Simulation summary

Within RPBE on rescaled PBEsol geometries, the open ledge with line direction [112̄] on the (111)-oriented surface of Co (space group Fm3̄m, cubic) (vicinal model: unreconstructed (354), single-height steps, terrace width = 9.8 Å) (remark: the same calculation in r2SCAN+rVV10 missed its lab check) is found to have a formation energy per step-edge period of 765 meV and a step energy per unit length of 175.8 meV/Å.

a bilayer of ZrSSe (S-Zr-Se from the bottom) on ZrSSe (Se-Zr-S from the bottom) in AcB CbA stacking (site letters run upward through the stack, cations lowercase and anions uppercase) was studied in r2SCAN+rVV10 (remark: not checked against measurements), where its VBM at Γ relative to the vacuum level above equals -6.244 eV, its projected weight of the highest-energy valence band state on layer 1 from the bottom equals 50 %, its projected weight of the highest-energy valence band state on layer 2 from the bottom equals 50 %, its vacuum-aligned CBM at M (top-side vacuum reference) equals -5.359 eV, its wavefunction weight on layer 1 from the bottom at the conduction band edge Ec equals 50 % and its wavefunction weight on layer 2 from the bottom at the conduction band edge Ec equals 50 %.

Within HSE06 ΔSCF on r2SCAN+rVV10 geometries, a surface Hf atom (bonded to 4 O, and to 2 O of the adsorbate; 0.9 Å below the adsorbate-free surface's top heavy atom) beside intact adsorbed RuO4 on clean (001) face of HfO₂ in the monoclinic phase (at a coverage of 0.95/nm²) (remark: its lab check passed, but had no case like this; the surface is metastable, as it has a lower form; its calibration, in a metal, may not carry over; a bond of the surface opens; less sure for a transition metal in a compound) is found to have a Hf 4f7/2 BE (vs. E_vac of the adsorbate-free surface, one-point calibration to experiment) of 22.05 eV.

A surface Al atom (bonded to 3 N, and to O of the adsorbate; 0.1 Å above the adsorbate-free surface's top heavy atom) beside intact adsorbed hexafluoroacetylacetone (enol) on bare AlN(10-10) (coverage 1.08 per nm²) was studied in HSE06 ΔSCF on r2SCAN+rVV10 geometries (remark: its lab check passed, but had no case like this; at best metastable, as a reacted form is lower), where its Al 2p3/2 CLS relative to the substrate component equals 1.09 eV.

Within DFT-r2SCAN, interstitial N at the (101) twin boundary in NiSi with the MnP structure (most stable site, solute coverage of 1 atom per 1.01 nm²) is found to have a Voronoi polyhedral volume of the N solute atom of 10.7 Å^3.

Within LAK on r2SCAN geometries, a Ga atom (bonded to 4 O; 3.98 Å from the defect) at an O vacancy (charge 0; the missing O was bonded to 1 In and 2 Ga; nearest metals Ga at 1.8 Å, In at 1.8 Å, Ga at 2.6 Å, Ga at 3.3 Å and Ga at 3.3 Å) in a-InGaZnO (In:Ga:Zn = 1:4:1) (remark: such values missed their lab check; a learned potential made the glass) is found to have a NQCC C_Q for Ga-71 of 19.0 MHz.

A Moᵢ center in sapphire (Al₂O₃) (μ_tot(q = +4) = 2 μB, μ_tot(q = +3) = 3 μB) was studied in DFT-r2SCAN (remark: the same atoms are lower as another defect; an unsure charge correction; such values missed their lab check), where its 0 K emission peak width (FWHM) for capture of a CBM electron by the +4 charge state equals 0.75 eV.

Within r2SCAN on HSE06 geometries, an Au_Si center in 4H-SiC (space group P6₃mc, hexagonal) (4H polytype, charge -1, spin 1, on the hexagonal site of Si, about Cs symmetry, nucleus: C with 3 Si at 1.82 to 1.85 Å and 1 Au at 2.13 Å, 2.13 Å from the atom with the most spin) (remark: the ground state is unsure) is found to have a N↑ − N↓ in the atom's Voronoi cell of 0.307 electrons.

An O atom (bonded to 4 Zn at 1.99 to 2.03 Å) in a-InGaZnO (In:Ga:Zn = 2:1:3) (no defects, quench #6) was studied in DFT-r2SCAN (remark: such values missed their lab check; a learned potential made the glass), where its C_Q(¹⁷O) equals -2.91 MHz and its electric-field-gradient (EFG) asymmetry η equals 0.72.

Within r2SCAN+rVV10, the reaction Si-O + NH3 → Si-NH2 + H-O of one molecule with one Si-O bond in a-ZrSiO₄ (local geometry of one site picked for a low-energy final state: 1.68 Å bond from the attacked Si (4 O ligands) to the leaving O (bound to 1 Si and 2 Zr, angles to the bond 101° and 129°)) (remark: this method missed its lab check on reaction energies; a learned potential made the glass; other bonds change too; the search is unsure in glasses with a metal) is found to have a ΔG of reaction at 25 °C, 1 bar per gas of -0.48 eV, a ΔG of reaction at 400 °C, 1 bar per gas of 0.16 eV and a ΔG of reaction at 900 °C, 1 bar per gas of 0.98 eV.

A Se_O center in baddeleyite (ZrO₂) (O site, CN = 3 (Zr), d_avg = 2.09 Å, M = 0 μB (q = 0), 1 μB (q = -1)) was studied in HISS (remark: the host also self-traps holes; such values missed their lab check), where its emission FWHM at 0 K for hole capture in charge state -1 equals 0.54 eV.

the reaction Ir(hfac)(CO)2* → Ir(hfac)(CO)* + CO* on Ir(111) precovered with 5.6 CO per nm² (1.61 nm² cell, hfac: hexafluoroacetylacetonate) was studied in harmonic transition-state theory on rev-vdW-DF2 (remark: this method missed its lab check on clean surfaces' barriers; may be too fast, as any rise to the separated fragments isn't counted), where its log10 of the rate constant of the forward reaction in s⁻¹ at 200 °C equals 10.4, its log10 of the rate constant of the forward reaction in s⁻¹ at 300 °C equals 10.8, its log10 of the rate constant of the forward reaction in s⁻¹ at 400 °C equals 11.1 and its log10 of the reactive sticking probability at 300 °C, assuming no blocking by the layer equals 0.0.

The band of the antisymmetric C-H stretch of CH3 bonded to N (the higher in wavenumber of 2 such; 2 modes per cell) at the reacting site before the step O-Hf(C5H5)(NMe2)(OH)* + H2O → O-Hf(C5H5)(OH)2* + HNMe2 (earlier: HfCp(NMe2)3 binds at O-H and loses NMe2 as HNMe2, then H2O replaces the grafted group's NMe2 with OH, releasing HNMe2) on α-cristobalite SiO2(101) with 4.9 single silanols per nm² (1.6 nm² cell) was studied in rev-vdW-DF2 (remark: not checked against measurements), where its IR intensity per cell with the field normal to the surface equals 1.9 km/mol.

Within HSE06 ΔSCF on r2SCAN geometries, an O atom (neighbours Ga at 1.87 Å (which has 4 O), Ga at 1.88 Å (4 O), Ga at 1.91 Å (4 O); 2.2 Å from the defect) at an O vacancy holding one H (charge +1; as H on metal; the missing O was bonded to 3 Ga; nearest metals Ga at 2.0 Å, Ga at 2.0 Å, Ga at 2.2 Å, Ga at 3.1 Å and Ga at 3.3 Å) in amorphous Ga2O3 (remark: not checked against measurements; a learned potential made the glass; without the cell's charged background, about 0.2 eV higher per unit of positive charge) is found to have an O 1s core-level binding energy shift relative to the O average in the defect-free film of 0.90 eV.

gaseous NiCl2(tmeda) (name: dichloro(tetramethylethylenediamine)nickel) was studied in B2GP-PLYP-D3(BJ)//ωB97X-D3(BJ) (remark: not checked against measurements), where its vertical ionization energy equals 8.82 eV, its vertical first electron affinity equals 0.92 eV, its adiabatic electron affinity (rearranged anion) equals 1.36 eV and its anion vertical detachment energy (after anion rearrangement) equals 2.60 eV.

Within DFT-HSE06, a Be_In center in bixbyite In₂O₃ (space group Ia3̄, cubic) (charge 0, spin 1/2, on the In site with 6 O at a mean 2.19 Å, about C1 symmetry, nucleus: In with 6 O at 2.13 to 2.28 Å, 4.75 Å from the atom with the most spin) (remark: a lower, rearranged state exists) is found to have an e²Qq/h of ¹¹⁵In of -87.8 MHz, an EFG asymmetry (Vxx − Vyy)/Vzz of 0.83, a N↑ − N↓ in the atom's Voronoi cell of 0.000 electrons, a s-projected spin magnetization within the atom's PAW sphere of -0.001 electrons and a d contribution to the site's PAW-sphere spin magnetisation of 0.002 electrons.